Crystal  Space group  Case  Functional  Surface energy [J/m2]
NiAgCu2  R3m, No. 160  (11-20) surface plane, 3.9 Å thick film  DFT (r2SCAN)  1.53